{"formula": "InGa3SbAs3", "sg": "Amm2", "xc": "HSE06", "calculated E_g^dir [eV]": 0.585, "hole effective mass (harmonic mean over directions) [m0]": 0.093}
{"formula": "Be₂Al₂Si₂P₅N", "sg": "P1", "case": "-1.2% uniaxial strain along [100]", "xc": "PBEsol", "calculated E_g^dir [eV]": 0.895}
{"formula": "caesium hexachloroniobate(V) (CsNbCl₆)", "sg": "R3̄", "case": "at 6 GPa", "xc": "DD-PBE0+SOC", "calculated E_g^dir [eV]": 3.946}
{"formula": "wurtzite beryllium monosulfide", "case": "-1.5% biaxial strain in the (11-20) plane", "xc": "HSE06", "calculated E_g^dir [eV]": 6.133}
{"formula": "MgLu₂GeO₆", "sg": "R3", "case": "+2.4% biaxial strain in the (0001) plane, other dimensions held", "xc": "revPBE0", "calculated E_g^dir [eV]": 6.263}
{"formula": "CoAs2", "sg": "P21/c", "case": "+0.5% uniaxial strain along [010]", "xc": "PBEsol", "remark": "doubtful: the gap is so narrow that the bands may be crossed or inverted", "calculated E_g^dir [eV]": 0.267, "experiment": "unstrained CoAs2 (P21/c): band gap = 0.35 eV (thermal gap, approximate)"}
{"formula": "NaInCl4", "sg": "I-4", "xc": "DSH", "calculated E_g^dir [eV]": 7.735}
{"formula": "MgCdZn₂S₄", "sg": "R3m", "xc": "r2SCAN+D4", "calculated E_g^dir [eV]": 2.296}
{"formula": "Y2Sc3In2N7", "sg": "R3m", "case": "-4.5% biaxial strain in the (0001) plane, other dimensions held", "xc": "HSE06", "calculated E_g^dir [eV]": 1.933, "strain energy E_s [meV atom⁻¹]": 87.09, "avg. in-plane stress (+ = tension) [GPa]": -27.26}
{"formula": "La₄Te₃SeS₃", "sg": "C2", "case": "on the lattice of Y4Te3SeS3", "xc": "HSE06", "calculated E_g^dir [eV]": 2.241}
{"formula": "GaAl₂B₂N₅", "sg": "R3m", "case": "-0.75% biaxial strain in the (0001) plane", "xc": "HSE06", "calculated E_g^dir [eV]": 5.038}
{"formula": "LuAlWO₆", "sg": "P312", "xc": "HSE06", "calculated E_g^dir [eV]": 4.603}
{"formula": "In₃AlAs₄", "sg": "P4̄3m", "xc": "HSE06", "calculated E_g^dir [eV]": 1.030}
{"formula": "Ge₂N₂O", "sg": "Imm2", "case": "+1.6% biaxial strain in the (001) plane, other dimensions held", "xc": "HSE06", "calculated E_g^dir [eV]": 4.245}
{"formula": "Ca₂TeF₂", "sg": "I4/mmm", "case": "on the lattice of Sr2TeF2", "xc": "LDA", "calculated E_g^dir [eV]": 1.822}
{"formula": "K₃Sc₃Se₂STe₃", "sg": "Cm", "xc": "HSE06", "calculated E_g^dir [eV]": 2.372}